First-principles data

compound & space group & case & method & remark & result \\
\hline
Pt₄InGa₃Ge₄ & No. 215 & - & DFT-HSE06 & - & calculated bandgap 0.0 eV \\
RbKAuAs & No. 40 & external pressure of 1.5 GPa & DD-RSH-CAM & - & calculated bandgap 2.1 eV \\
Y₂AlC & No. 166 & - & DFT-HSE06 & - & E_f -0.4 eV/atom \\
La₂CuO₂ & No. 139 & - & SevenNet-l3i5 (machine-learned potential) & - & bulk modulus 55 GPa \\
TiMn2Ga & Fm-3m & -1.2% biaxial strain in the (001) plane & DFT (LDA) & doubtful & density of states within about 0.2 eV of the Fermi energy 0.711 states/eV per atom; mean Fermi speed 1.637 10⁵ m/s; spin polarization near the Fermi level -78.09 %; maximum site-projected spin moment 1.790 μB \\
HgPbS₂ & No. 115 & - & DFT-r2SCAN & - & effective mass of electrons 0.28 m_e \\
BeZnS2 & P3m1 & - & DFT-r2SCAN & - & calculated bandgap 3.6 eV \\
NbMnFe & No. 74 & - & DFT-PBEsol & - & bulk modulus 269 GPa \\